We ran ωB97X-D3(BJ) on the initial complex of GaF3 with Si2H6 on the gas-phase ligand-exchange pathway to GaHF2 + SiH3SiH2F (singlet) and found that its relative entropy at 298 K and 1 bar (vs. separated reactants) is -133.0 J/(mol K), its d(Ga–Si) of the additional bond between the reactants is 2.94 Å, its Ga–Si Mayer BO (additional inter-reactant bond) is 0.14 and its overall charge on the first reactant's atoms by Hirshfeld (stockholder) partitioning is -0.20 e.
When the reaction O-H* + Ru(EtCp)(NC4H4) → O-Ru(EtCp)* + pyrrole (Ru(EtCp)(NC4H4) = (ethylcyclopentadienyl)(pyrrolyl)ruthenium) at a full inhibitor layer of acetic acid (bound by AcOH + OH* → C2H3O2* + H2O; 0.7 per nm²) on methylated amorphous SiO2 (a model of SiOCH), with 2.8 Si-CH3 and 1.4 OH per nm² (1.45 nm² cell, gas at 10 Pa) is calculated with transition-state theory on optB88-vdW//r2SCAN+rVV10 (remark: not checked against measurements; no saddle was found; one patch of a glass that a learned potential made; the products lie above the transition state; the slab may have a lower form; with estimated vibrations), the log10 of the net turnover frequency in s⁻¹ at 150 °C, neglecting competing reactions is -9.6, the log10 of the net turnover frequency in s⁻¹ at 250 °C, neglecting competing reactions is -7.1 and the log10 of the net turnover frequency in s⁻¹ at 350 °C, neglecting competing reactions is -5.4.
We ran a collision-limit estimate on ωB97M(2)//PBE0-D3(BJ) on the gas-phase reaction Sn(NH2)3(NMe2) → Sn(NH2)2(NMe2) + NH2 (remark: not checked against measurements) and found that its common logarithm of an upper bound on the high-pressure-limit rate constant in s⁻¹ at 200 °C is -15.2, its common logarithm of an upper bound on the high-pressure-limit rate constant in s⁻¹ at 300 °C is -9.3 and its common logarithm of an upper bound on the high-pressure-limit rate constant in s⁻¹ at 400 °C is -5.2.
When the ionizing collision of an electron with a free TaCl2Br molecule producing TaClBr + Cl⁺ + 2e is calculated with B2GP-PLYP-D3(BJ)//ωB97X-D3(BJ) (remark: not checked against measurements; a ground state's spin is unsure), the thermochemical threshold at 0 K is 17.64 eV.